r²SCAN run on Sc2RuPt [P4/mmm] finished: color coordinate L* = 72, CIELAB a* = 6, CIE b* = 5, C*_ab = 8
r²SCAN run on V5Al2C3 [R-3m] finished: DOS(E_F) = 0.50 per eV per atom
r²SCAN run on Y3Sc2Mg [P4/mmm] finished: color coordinate L* = 76, CIELAB a* = -3, CIE b* = -2, C*_ab = 4
r2SCAN+rVV10 shifted to the HSE06 gap run on ZnICl [Cmmm] finished: long-wavelength limit of the optical refractive index n_∞ = 1.91, high-frequency dielectric constant = 3.65, n(589 nm) = 1.96, optical anisotropy Δn in the long-wavelength limit = 0.206, optical birefringence at 589 nm = 0.241, Abbe number (ν_d) = 26